Simulation summary

compound  system  theory  remark  result
C on Si's site near the interface of nitrided SiO2 on the polar faces of 4H-SiC  0.9 Å into the amorphous SiO2 from interface 2, the C face, (000-1), of 4H-SiC against nitrided SiO2, at a site bonded to 1 C + 3 O  TASK  one site in one model; includes a wider rearrangement of the stack; not converged with the cell's size; its depth differs with its charge; the same calculation in HSE06 missed its lab check  Hubbard U of the defect level, U_eff, with q = +1 as the middle charge state -0.61 eV
an O vacancy near the interface of orthorhombic HfO2(100) on amorphous SiO2  4.4 Å into the amorphous SiO2 from interface 1, at a site bonded to 2 Si  r²SCAN  one site in one model; not converged with the cell's size; the same calculation in HSE06 missed its lab check  Hubbard U of the defect level, U_eff, with q = +1 as the middle charge state 0.03 eV
a Ga vacancy near the interface of SiO2 on the polar faces of Al0.25Ga0.75N  5.8 Å into the Al0.25Ga0.75N from interface 1, the metal face, (0001), of Al0.25Ga0.75N against SiO2, at a site bonded to 4 N  TASK  one site in one model; the defect moves or rebonds away from this site; not converged with the cell's size; an unsure charge correction; the same calculation in HSE06 missed its lab check  Hubbard U of the defect level, U_eff, with q = +3 as the middle charge state 1.17 eV